compound, system, functional, remark, result
"SiO2 (amorphous, dried, strained exposed Si, 1.4 free OH/nm²)", "bis(ethylcyclopentadienyl)ruthenium adsorbed on a full inhibitor layer of aniline (bound by aniline → C6H6N* + H*; 1.4 per nm²), 1.45 nm² surface unit cell", transition-state theory on ωB97M-V//r²SCAN+rVV10, not checked against measurements; one patch of a glass that a learned potential made; the slab has a lower form; with estimated vibrations, Arrhenius parameter E_a of molecular desorption at 250 °C 0.97 eV; log10 of the rate constant for non-dissociative desorption in s⁻¹ at 150 °C 6.6; log10 of the rate constant for non-dissociative desorption in s⁻¹ at 250 °C 8.9; log10 of the rate constant for non-dissociative desorption in s⁻¹ at 350 °C 10.4
a-HfO2 slab with 6.7 surface OH per nm², "H2O adsorbed on a full inhibitor layer of benzotriazole (bound by benzotriazole + OH* → C6H4N3* + H2O; 4.2 per nm²), 1.19 nm² surface unit cell", transition-state theory on optB88-vdW//r²SCAN+rVV10, r2SCAN+rVV10 missed its lab check on layers' densities and losses; one patch of a glass that a learned potential made, Arrhenius parameter E_a of molecular desorption at 250 °C 0.90 eV; log10 of the rate constant for non-dissociative desorption in s⁻¹ at 150 °C 5.9; log10 of the rate constant for non-dissociative desorption in s⁻¹ at 250 °C 7.9; log10 of the rate constant for non-dissociative desorption in s⁻¹ at 350 °C 9.3; log10 of the rate constant for non-dissociative desorption in s⁻¹ at 450 °C 10.3